Computed values

compound & symmetry & system & functional & theoretical surface band gap [eV] \\
\hline
C10H8CoN8O2 (100) surface & P-1, #2 & top layer half a plane of O2H2, then half a plane of H, CNH2 (out of C2N2H2), half a plane of C, H, CN (out of C2N2H2), half a plane of H, H, half a plane of O2H2 and N & r²SCAN+rVV10 & 1.20 \\